Simulation summary

Compound, Symmetry, System, Theory, Remark, Mean atomic volume [Å³ per atom]
SnWS4, P1, -, BEEF-vdW, doubtful: it relaxed to a cell whose proportions differ from the given one's by over 8%, 23
CdHg5S4Te2, P3m1, +3% uniaxial strain along [11-20], SOGGA, -, 28